1. NbRuTa2 (space group P4/mmm, #123): r2SCAN ρλ figure of merit along the worst transport axis 17.7 ×10⁻¹⁶ Ω m²
2. Al2Cu4Pd (space group I4/mmm, #139): r2SCAN ρλ figure of merit along the worst transport axis 10.2 ×10⁻¹⁶ Ω m²
3. IrRhY4 (space group C2/c, #15): r2SCAN ρλ figure of merit along the worst transport axis 40.1 ×10⁻¹⁶ Ω m², current spin polarization 4 %
4. IrNi2Zn8 (space group Cmmm, #65): r2SCAN ρλ figure of merit along the worst transport axis 12.0 ×10⁻¹⁶ Ω m²
5. Ta2CoAu (space group P4mm): r2SCAN ρλ figure of merit along the worst transport axis 59.2 ×10⁻¹⁶ Ω m²
6. SrCu2As2 (space group P4/nmm): r2SCAN ρλ figure of merit along the worst transport axis 52.6 ×10⁻¹⁶ Ω m²
7. In6LaNi4 (space group I-42m, #121): r2SCAN ρλ figure of merit along the worst transport axis 44.1 ×10⁻¹⁶ Ω m²
8. InMn8V3 (space group P3m1, #156): r2SCAN ρλ figure of merit along the worst transport axis 42.7 ×10⁻¹⁶ Ω m²
9. Al2CaSi2 (space group P-3m1, #164): r2SCAN ρλ figure of merit along the worst transport axis 210 ×10⁻¹⁶ Ω m²
10. AlMnRh2 (space group P4/mmm, #123): r2SCAN ρλ figure of merit along the worst transport axis 16.4 ×10⁻¹⁶ Ω m²
11. Fe5Ir6Ga (space group Cmmm): r2SCAN ρλ figure of merit along the worst transport axis 74.2 ×10⁻¹⁶ Ω m²
12. CuZn2Ga8 (space group C2/m): r2SCAN ρλ figure of merit along the worst transport axis 20.0 ×10⁻¹⁶ Ω m²
13. MgPt15Zn4 (space group P4/mmm, #123): r2SCAN ρλ figure of merit along the worst transport axis 9.26 ×10⁻¹⁶ Ω m²
14. Al3MnZr2 (space group R-3m, #166): r2SCAN ρλ figure of merit along the worst transport axis 32.4 ×10⁻¹⁶ Ω m²
15. Ag6GaMg (space group P-1, #2): r2SCAN ρλ figure of merit along the worst transport axis 12.5 ×10⁻¹⁶ Ω m²
16. Al2Ir2Mg (space group P4/mbm, #127): r2SCAN ρλ figure of merit along the worst transport axis 16.3 ×10⁻¹⁶ Ω m²
17. Al2CuNi2PtTi2 (space group P-4m2, #115): r2SCAN ρλ figure of merit along the worst transport axis 13.4 ×10⁻¹⁶ Ω m²
18. ThSc3Ru4 (space group R-3m): r2SCAN ρλ figure of merit along the worst transport axis 17.5 ×10⁻¹⁶ Ω m²
19. Hf2InNi4Zn (space group P-3m1, #164): r2SCAN ρλ figure of merit along the worst transport axis 12.6 ×10⁻¹⁶ Ω m²
20. AlMnZr (space group Amm2, #38): r2SCAN ρλ figure of merit along the worst transport axis 34.7 ×10⁻¹⁶ Ω m², current spin polarization 35 %
21. Au3Ba7Rh (space group Cm, #8): r2SCAN ρλ figure of merit along the worst transport axis 66.3 ×10⁻¹⁶ Ω m²
22. AuCaIn5 (space group P4/mmm, #123): r2SCAN ρλ figure of merit along the worst transport axis 16.6 ×10⁻¹⁶ Ω m²
23. Fe3W4 (space group P6/mmm, #191): r2SCAN ρλ figure of merit along the worst transport axis 17.3 ×10⁻¹⁶ Ω m²
24. AsCuO3 (space group R-3, #148): r2SCAN ρλ figure of merit along the worst transport axis 325 ×10⁻¹⁶ Ω m²